substitutional B (on Si) at the (131) twin interface in Strukturbericht C54 TiSi₂, 1.37 at./nm² of solute, a < b < c
functional: r2SCAN
smallest distance between an boron atom and any silicon atom: 2.05 Å
smallest distance between an boron atom and any titanium atom: 2.40 Å
Bader charge on the boron solute: -1.67 e
change in grain boundary normal expansion with respect to the clean boundary: -0.07 Å